Computed values

Compound, Symmetry, Case, Theory, Lowest static phonon frequency in the supercell at 300 K from SCPH with a PBEsol-corrected machine-learning potential [cm⁻¹], Lowest static phonon frequency among modes that double the unit cell at 300 K from SCPH using a potential corrected to PBEsol [cm⁻¹], "Static frequency of the lowest zone-center optical phonon at 300 K (SCPH, PBEsol-corrected potential) [cm⁻¹]", "Lowest static ω_opt(Γ) if that mode is polar (SCPH, 300 K, PBEsol-corrected potential) [cm⁻¹]", Anharmonicity score σ^A with nuclear quantum effects at T = 300 K from SCPH using an ML potential corrected to PBEsol, "Phonon free energy Fph (300 K, SCPH, PBEsol-corrected machine-learning force field) [meV per atom]"
Ag2Mg7Cd4I18Br6, P312, temperature: 300, "self-consistent phonons (a learned potential corrected by PBEsol, on DFT's structure as the potential relaxed it when warm)", 10, 10, 13, 13, 0.40, -68.1